DFT results

Within r2SCAN+rVV10, hexagonal Sm(0001) deposited on tetragonal TiAl3(112) is found to have an ideal work of separation of 2.49 J/m^2, a shortest nearest-neighbour distance across the interface of 2.86 Å and a ΔΦ (Sm relative to TiAl3) of -0.899 eV. a LaOI/MgAl2S4 heterobilayer was studied in r2SCAN+rVV10 with HSE06 band edges (remark: this method failed a lab check: barrier for holes), where its valence-band offset (MgAl2S4 minus LaOI) equals 1.04 eV. Within r2SCAN+rVV10, hexagonal Mg(10-10) deposited on orthorhombic Cu3PSe4(010), lattice match 2 (remark: this method failed a lab check: work of separation) is found to have an ideal work of separation of 1.50 J/m^2. Ta(110) on Sc2O3(110) (bixbyite structure) was studied in r2SCAN+rVV10, where its interfacial separation equals 1.94 Å. Within r2SCAN+rVV10, tetragonal BaHCl(001) deposited on tetragonal CuGaS2(110) is found to have an ideal work of separation of 0.299 J/m^2, a shortest nearest-neighbour distance across the interface of 2.35 Å and an interface dipole barrier of -0.864 eV. Within r2SCAN+rVV10, trigonal ZrS2(0001) deposited on cubic CeO2(111) is found to have an ideal work of separation of 0.434 J/m^2, a shortest nearest-neighbour distance across the interface of 3.30 Å and an interface dipole barrier of -0.450 eV. Within r2SCAN+rVV10, the CuAu(101)/Ta2C(0001) interface is found to have an ideal work of separation of 4.19 J/m^2, a min(W_sep, 2γ_metal) of 2.81 J/m^2, a contact angle (CA) of 0 ° and an interfacial separation of 2.20 Å. Within r2SCAN+rVV10, cubic YPt2(111) deposited on hexagonal CoSn(0001) is found to have an ideal work of separation of 3.60 J/m^2, a shortest nearest-neighbour distance across the interface of 2.52 Å and a ΔΦ (YPt2 relative to CoSn) of 0.263 eV. Within r2SCAN+rVV10 with HSE06 band edges, Pm-3m VRh3(111) on R-3m Sr3P2O8(0001) (remark: this method failed a lab check: a barrier's change between two metals on one substrate) is found to have an electron Schottky barrier of 3.29 eV and a hole Schottky barrier of 4.24 eV. Within r2SCAN+rVV10, orthorhombic BeSiN2(100) deposited on tetragonal SnO2(101) is found to have an ideal work of separation of 3.31 J/m^2, a shortest nearest-neighbour distance across the interface of 1.60 Å and an interface dipole barrier of -0.345 eV. Within r2SCAN+rVV10 with HSE06 band edges, Ia-3 Lu2O3(110) on P-3m1 Pr2O3(0001) (remark: 4f levels left out) is found to have a valence-band offset (Lu2O3 minus Pr2O3) of -0.109 eV and a conduction-band offset (Lu2O3 minus Pr2O3) of 0.412 eV. trigonal HfTe2(0001) deposited on cubic Mo3Si(111) was studied in r2SCAN+rVV10, where its ideal work of separation equals 1.57 J/m^2, its shortest nearest-neighbour distance across the interface equals 2.70 Å and its ΔΦ (HfTe2 relative to Mo3Si) equals 0.832 eV. Within r2SCAN+rVV10 with HSE06 band edges, orthorhombic SrCO3(001) with a tetragonal Ta3B2(100) overlayer (remark: this method failed a lab check: a barrier's change between two metals on one substrate) is found to have an electron Schottky barrier of 1.49 eV and a hole Schottky barrier of 4.92 eV. Within r2SCAN+rVV10, tetragonal AgAlS2(110) deposited on cubic SrS(100) is found to have an ideal work of separation of 0.467 J/m^2, a shortest nearest-neighbour distance across the interface of 2.32 Å and an interface dipole barrier of 1.49 eV. Within r2SCAN+rVV10, hexagonal Re(10-10) deposited on rhombohedral GaBO3(10-14) is found to have a shortest nearest-neighbour distance across the interface of 2.11 Å and an interface dipole barrier of -0.150 eV. P42/mnm MgF2(100) on P3121 Te(10-10) was studied in r2SCAN+rVV10 with HSE06 band edges, where its valence-band offset (MgF2 minus Te) equals -6.27 eV and its conduction-band offset (MgF2 minus Te) equals 2.95 eV.